- one Rh atom on a free-standing trigonal-prismatic (1H) MoSe2 monolayer lacking one Se atom in the upper face and the Se atom directly beneath it: rev-vdW-DF2 on r2SCAN+rVV10 geometries (remark: the same calculation in r2SCAN+rVV10 missed its lab check; the saddle is unconfirmed) saddle-point energy for permeation relative to the free atom -3.54 eV, relative energy of the pass-through transition state (zero: adatom on pristine sheet) -0.54 eV
- polar orthorhombic HfO2 (Pca21), Be incorporated on the Hf sublattice (Be_Hf): r2SCAN (remark: this charge state isn't settled) Bader charge on Be for defect charge state q = +2 1.77 e, Bader charge on Be for defect charge state q = +1 1.76 e
- gaseous GeH2(NH2Me): PBE0-D3(BJ) magnitude of the dipole moment 4.88 D, E_HOMO -5.59 eV, theoretical frontier orbital energy gap 4.78 eV, ZPVE 213.1 kJ mol⁻¹, standard entropy S° at 298 K 320 J/(mol K), harmonic IR peak position of the most intense band 1854 cm-1
- hydroxylated (101) face of α-cristobalite (SiO2) bearing 4.9 Q³ silanols per nm², etch step (*O)3Si(NH2) + HCl(g) → (*O)3SiCl + NH3(g) (HCl replacing NH2), 1.63 nm² cell: rev-vdW-DF2//r2SCAN+rVV10 (remark: not checked against measurements) net energy change from isolated reactants to isolated products -0.16 eV, E(adsorbed products) − E(separated reactants) -0.37 eV, E_des of the gaseous product 0.21 eV
- gas-phase dissociation MoCp(allyl)(CO)⁺ → MoCp(CO)⁺ + allyl: ωB97M-V//ωB97X-D3(BJ) (remark: not checked against measurements) 0 K dissociation energy 3.55 eV
- gaseous GeCpCl3, name: trichloro(cyclopentadienyl)germane: ωB97X-D3(BJ) zero point energy (ZPE) 2.422 eV
- polar orthorhombic (Pca21) ZrO2 with Ti on 6.25% of the cation sites, (111) film at +2% biaxial strain, one quasi-random Zr30Ti2O64 cell, lowest unconstrained path found for polarization reversal in 32 formula units: LDA (remark: not checked against measurements) ΔEsw (switching barrier) 14.7 meV per formula unit
- amorphous InGaZnO4 of low density (5.53 g/cm³), In atom (bonded to 6 O; 3.59 Å from the defect) at an O vacancy holding two H (charge +2; as one H on metal and a hydroxyl; the missing O was bonded to 1 In, 1 Ga and 1 Zn; nearest metals Zn at 1.9 Å, In at 2.1 Å, Ga at 2.7 Å, Zn at 3.4 Å and Zn at 3.4 Å): HSE06 on r2SCAN geometries (remark: such values missed their lab check, which had only other elements; a learned potential made the glass) ¹¹⁵In nuclear quadrupole coupling constant (C_Q) -230 MHz
- PF3 adlayer on the Al-terminated NiAl(100) surface, 1.0 nm² cell: r2SCAN+rVV10//rev-vdW-DF2 (remark: not checked against measurements) E_ads per adsorbate at 1.0 nm⁻² (average, negative = bound) -2.56 eV, E_ads per adsorbate at 2.0 nm⁻² (average, negative = bound) -2.52 eV, E_ads per adsorbate at 3.0 nm⁻² (average, negative = bound) -2.46 eV
- reaction Co(EtCp)* + O* → Co(cyclo[C(CHCH3)CHCHCHCH])* + OH* on Co(0001): harmonic transition-state theory on r2SCAN+rVV10//rev-vdW-DF2 (remark: the same calculation in rev-vdW-DF2 missed its lab check on barriers) common logarithm of the rate constant of the forward reaction in s⁻¹ per site, at 200 °C and unit coverages 6.0, common logarithm of the rate constant of the forward reaction in s⁻¹ per site, at 300 °C and unit coverages 7.2, common logarithm of the rate constant of the forward reaction in s⁻¹ per site, at 400 °C and unit coverages 8.1, log10 of the reverse reaction rate per site in s⁻¹ at unit coverages and 300 °C 8.4
- polar orthorhombic (Pca21) HfO2 with Al on 12.5% of the cation sites, Si on 6.25% of the cation sites and compensating vacancies on 3.12% of the O sites, stress-free, one quasi-random Hf26Al4Si2O62 cell: r2SCAN (remark: not checked against measurements) lattice parameter a 5.252 angstrom, cell parameter b 4.988 angstrom, unit-cell dimension along the c axis 5.020 angstrom
- bare Cu2O(111), ordered monolayer of the carboxylic acid C12H24O2 (R-COOH → RCOO* + H*, R = undecyl, H* on a surface anion): BEEF-vdW on rev-vdW-DF2 geometries (remark: this kind of calculation missed its lab check; a non-stoichiometric surface may be more stable; at one density or more, not every molecule is bonded to the surface; at one density or more, protons moved, so the layer isn't quite the equation's product; at one density or more, includes a rearrangement of the surface) molecular surface concentration (3.23 or 4.84, whichever has the lower energy per molecule) 3.23 molecules/nm²
- second transition state in the aqueous cleavage of the Si-C bond of SiF3-CH(SiH3)2 (a cluster model of SiC or SiCO) by OH⁻, 3 further explicit waters, etchant at 1 mol/L, associative path; at this point: Si-C breaks: ωB97M-V/SMD//B3LYP-D4 WBI of the Si–C bond to the leaving group 0.08, IAO charge on the central Si atom 2.08 e, IAO atomic charge on the departing C atom -1.38 e
- sodium zinc antimonide NaZnSb (P4/nmm), r2SCAN structure: LAK + Boltzmann transport with a constant mean free path (remark: the same calculation in r2SCAN missed its lab check; its Fermi surface is small, so slight doping could change this greatly; it has a gap, or nearly one, in some functional, so may be no metal; so anisotropic that a polycrystal's value can lie far from the mean) ordinary Hall coefficient for B ∥ a and ωcτ ≪ 1 at 295 K (RH < 0 for electrons) 443 ×10⁻¹⁰ m³/C, low-field ordinary Hall coefficient RH at 295 K for B ∥ c -84.2 ×10⁻¹⁰ m³/C, ordinary ⟨RH⟩ (295 K, B → 0, orientation average) 267 ×10⁻¹⁰ m³/C
- P42/nmc-phase HfO2 with 6.25% Ce on the cation sublattice, dopants filling neighbouring cation planes one by one, the planes normal to the c axis of the polar phase, stress-free, Hf30Ce2O64 cell: LDA (remark: not checked against measurements) theoretical E_gap (counting any defect levels) 2.4 eV
- intermetallic Al5W (P6322): HSE06 (remark: not checked against measurements) areal ballistic conductance for transport normal to the (0001) plane 0.273 ×10¹⁵ S/m², areal ballistic conductance for transport normal to the (10-10) plane 0.311 ×10¹⁵ S/m², areal ballistic conductance for transport normal to the (11-20) plane 0.317 ×10¹⁵ S/m², areal ballistic conductance for transport normal to the (10-11) plane 0.298 ×10¹⁵ S/m², direction-averaged specific Sharvin conductance 0.296 ×10¹⁵ S/m²